r2SCAN ΔSCF gives an O atom (of a hydroxyl; neighbours Ga at 1.96 Å (which has 4 O), Ga at 2.23 Å (5 O), In at 2.38 Å (6 O); H at 0.970 Å; 0.97 Å from the defect) at an O vacancy holding two H (charge +2; as one H on metal and a hydroxyl; the missing O was bonded to 3 Ga; nearest metals Ga at 1.8 Å, Ga at 2.3 Å, Ga at 2.7 Å, Ga at 3.0 Å and Ga at 3.0 Å) in amorphous ternary oxide containing indium and gallium in a mole ratio of 1 to 2 (remark: a learned potential made the glass; without the cell's charged background, about 0.2 eV higher per unit of positive charge) an O 1s chemical shift in binding energy, referenced to the average of all O sites in the defect-free film of 1.41 eV.

LAK ΔSCF on r2SCAN geometries gives an O atom (neighbours Zn at 1.97 Å (which has 4 O), Zn at 2.02 Å (4 O), In at 2.15 Å (5 O), In at 2.32 Å (5 O)) in amorphous ternary oxide containing indium and zinc in a mole ratio of 1 to 1 (quenched structure 5, no defects) (remark: not checked against measurements; a learned potential made the glass) an O 1s chemical shift in binding energy, referenced to the average of all O sites in the defect-free film of 0.15 eV.

HSE06 ΔSCF on r2SCAN geometries predicts that Hf on La's site next to interstitial O in hexagonal La2O3 (space group P-3m1) (charge -1, atom: O with 1 Hf at 2.03 Å and 3 La at 2.49 to 2.58 Å, 2.0 Å from the defect) (remark: such values missed their lab check) has an O 1s XPS chemical shift vs. the equivalent site in the defect-free crystal of 0.42 eV and an O 1s XPS chemical shift vs. the mean of all oxygen sites in the defect-free crystal of 0.55 eV.

RPBE ΔSCF on r2SCAN+rVV10 geometries predicts that an O atom (bonded to 3 Co of the surface) of the adsorbed product of the step OMe* → O* + CH3* (earlier: OMe is adsorbed alone) on bare Co(0001) (coverage 1.19 per nm²) (remark: not checked against measurements; the product may have lower forms) has a core-level O 1s binding-energy shift (relative to O bonded to H and C in gaseous MeOH, after adding the adsorbate-free surface's work function) of -4.89 eV.